Task: estimate the r2SCAN meta-GGA result for GaSc₂Se₂F₅ (space group I-4m2, tetragonal).
Answer: density 3.51 g/cm³, energy above competing phases 44 meV/atom and cohesive energy 5.17 eV/atom

Task: estimate the GGA-PBEsol result for Ru₂YSiC (space group Cmcm, orthorhombic).
Answer: density 7.49 g/cm³ and states at Fermi level 0.46 per eV per atom

Task: estimate the r2SCAN meta-GGA result for hafnium ruthenium phosphide (HfRuP) (space group P-62m, hexagonal).
Answer: density 11.55 g/cm³, energy above competing phases 14 meV/atom, cohesive energy 6.49 eV/atom and states at Fermi level 0.70 per eV per atom

Q: What does r2SCAN meta-GGA give for AuInS2 (space group R-3m)?
A: The density is 6.53 g/cm³.

Task: estimate the r2SCAN+rVV10 result for barium bismuth nitride (Ba₃BiN) (space group P6₃/mmc, hexagonal).
Answer: density 6.30 g/cm³ and cohesive energy 3.89 eV/atom

Task: estimate the GGA-PBEsol result for SrPd₂Be₂ intermetallic (space group I4/mmm, tetragonal).
Answer: density 6.31 g/cm³ and states at Fermi level 0.28 per eV per atom

Task: estimate the r2SCAN meta-GGA result for SrSn₃ intermetallic (space group R-3m, rhombohedral).
Answer: density 6.21 g/cm³, energy above competing phases 63 meV/atom, cohesive energy 3.28 eV/atom and states at Fermi level 0.41 per eV per atom

Task: estimate the r2SCAN meta-GGA result for TaC (space group P63/mmc).
Answer: density 14.45 g/cm³, energy above competing phases 114 meV/atom, cohesive energy 8.36 eV/atom and states at Fermi level 0.30 per eV per atom
Measurements on TaC (NaCl type, Fm-3m) find a density of 14.5 g/cm³ (X-ray density). Measurements on TaC (cubic, Fm-3m) find a cohesive energy of 8.51 eV per atom (atomization energy from thermochemical data at 298 K).